First-principles data

According to r²SCAN shifted to the HSE06 gap, GaCr3S5 (space group P1) has a refractive index at long wavelengths of 3.02, an electronic permittivity of 9.11, a refractive index at 589 nm of 3.65, a birefringence at long wavelengths of 0.147, a birefringence at 589 nm of 0.237 and an onset of direct absorption at 1 per μm of 1.95 eV.
According to r²SCAN+U shifted to the HSE06 gap, orthorhombic V₃OF₇ (space group C222₁) has a refractive index at long wavelengths of 1.95, an electronic permittivity of 3.80, a refractive index at 589 nm of 2.26, a birefringence at long wavelengths of 0.992, a birefringence at 589 nm of 1.597 and an onset of direct absorption at 1 per μm of 2.72 eV.
According to r²SCAN shifted to the HSE06 gap, KPaTeO6 (space group P-31c) has a refractive index at long wavelengths of 1.79, an electronic permittivity of 3.20, a refractive index at 589 nm of 1.82, a birefringence at long wavelengths of 0.152, a birefringence at 589 nm of 0.166 and a Abbe number of 34.
According to r²SCAN+rVV10 shifted to the HSE06 gap, monoclinic HgC₄N₂H₄Cl₂ (space group C2/m) has a refractive index at long wavelengths of 1.88, an electronic permittivity of 3.53, a refractive index at 589 nm of 1.93, a birefringence at long wavelengths of 0.236, a birefringence at 589 nm of 0.266 and a Abbe number of 23.
According to r²SCAN shifted to the HSE06 gap + spin-orbit coupling, orthorhombic CsTl₂PbBr₅ (space group Immm) has a refractive index at long wavelengths of 2.12, an electronic permittivity of 4.49, a refractive index at 589 nm of 2.34, a birefringence at long wavelengths of 0.115, a birefringence at 589 nm of 0.144 and an onset of direct absorption at 1 per μm of 2.34 eV.
According to r²SCAN shifted to the HSE06 gap, monoclinic CaAg(SeO₃)₂ (space group C2/c) has a refractive index at long wavelengths of 2.02, an electronic permittivity of 4.09, a refractive index at 589 nm of 2.13, a birefringence at long wavelengths of 0.200, a birefringence at 589 nm of 0.583 and an onset of direct absorption at 1 per μm of 2.03 eV.
According to r²SCAN shifted to the HSE06 gap, tetragonal AgCu₃Cl₄ (space group I4̄2m) has a refractive index at long wavelengths of 1.98, an electronic permittivity of 3.93, a refractive index at 589 nm of 2.13, a birefringence at long wavelengths of 0.011, a birefringence at 589 nm of 0.008 and an onset of direct absorption at 1 per μm of 2.21 eV.
According to r²SCAN+rVV10 shifted to the HSE06 gap, Rb2YGaBr6 (space group P21/c) has a refractive index at long wavelengths of 1.87, an electronic permittivity of 3.49, a refractive index at 589 nm of 1.93, a birefringence at long wavelengths of 0.019, a birefringence at 589 nm of 0.021 and a Abbe number of 19.
According to r²SCAN+rVV10 shifted to the HSE06 gap, triclinic Au₂InSbSe₄ (space group P1) has a refractive index at long wavelengths of 3.05, an electronic permittivity of 9.31, a refractive index at 589 nm of 3.85, a birefringence at long wavelengths of 0.256, a birefringence at 589 nm of 0.507 and an onset of direct absorption at 1 per μm of 1.84 eV.
According to r²SCAN shifted to the HSE06 gap, orthorhombic RbH₄Cl (space group Pmmn) has a refractive index at long wavelengths of 1.49, an electronic permittivity of 2.21, a refractive index at 589 nm of 1.50, a birefringence at long wavelengths of 0.039, a birefringence at 589 nm of 0.041 and a Abbe number of 48.
At the r²SCAN+rVV10 shifted to the HSE06 gap level, trigonal TlSrLaBr₆ (space group P3̄1c) shows a refractive index at long wavelengths of 1.81, an electronic permittivity of 3.26, a refractive index at 589 nm of 1.85, a birefringence at long wavelengths of 0.028, a birefringence at 589 nm of 0.030 and a Abbe number of 28.
At the r²SCAN+rVV10 shifted to the HSE06 gap level, Cs3Y3ZrS8 (space group R-3m) shows a refractive index at long wavelengths of 2.20, an electronic permittivity of 4.84, a refractive index at 589 nm of 2.33, a birefringence at long wavelengths of 0.101, a birefringence at 589 nm of 0.137 and an onset of direct absorption at 1 per μm of 3.08 eV.
At the r²SCAN shifted to the HSE06 gap level, triclinic K₇Ag₃O₈ (space group P1) shows a refractive index at long wavelengths of 1.94, an electronic permittivity of 3.76, a refractive index at 589 nm of 2.06, a birefringence at long wavelengths of 0.489, a birefringence at 589 nm of 0.652 and an onset of direct absorption at 1 per μm of 2.87 eV.
According to r²SCAN+rVV10 shifted to the HSE06 gap, triclinic (C₁₂H₁₄N₂)Cl₂ (space group P1̄) has a refractive index at long wavelengths of 1.82, an electronic permittivity of 3.32, a refractive index at 589 nm of 1.89, a birefringence at long wavelengths of 0.425, a birefringence at 589 nm of 0.504 and a Abbe number of 14.
At the r²SCAN shifted to the HSE06 gap level, orthorhombic SrYCuSe₃ (space group Pnma) shows a refractive index at long wavelengths of 2.54, an electronic permittivity of 6.46, a refractive index at 589 nm of 2.75, a birefringence at long wavelengths of 0.071, a birefringence at 589 nm of 0.084 and an onset of direct absorption at 1 per μm of 2.59 eV.
According to r²SCAN shifted to the HSE06 gap, monoclinic Ca₃Th₂ZrP₆ (space group C2/m) has a refractive index at long wavelengths of 3.58, an electronic permittivity of 12.8, a refractive index at 589 nm of 3.81, a birefringence at long wavelengths of 0.313, a birefringence at 589 nm of 0.850 and an onset of direct absorption at 1 per μm of 1.08 eV.